Simulation summary

perovskite CaPdH3 (Pm-3m) by r2SCAN → cell volume per atom 10 Å³ per atom